Calculated properties

[DFT (PBEsol)] FeNi3Ge4 (Pm): E_f = -0.3 eV atom⁻¹
[r2SCAN+rVV10] BiAuSc2O6 (Cm): E_f = -2.3 eV atom⁻¹